Crystal, Case, Method, Remark, "Ru 3d5/2 binding energy (referenced to the Fermi level, calibrated to one measured line) [eV]", Ru 3d5/2 CLS relative to the substrate component [eV]
pristine Ru(0001), "surface Ru atom (bonded to 9 Ru, and to W of the adsorbate; level with the adsorbate-free surface's top heavy atom) beside reacted WOCl4 (split into Cl3OW (on Ru) and Cl (on Ru)), θ = 0.99 nm⁻²", PBEsol ΔSCF on r²SCAN+rVV10 geometries, "its lab check passed, but had no case like this; other products may be lower", 279.69, -0.30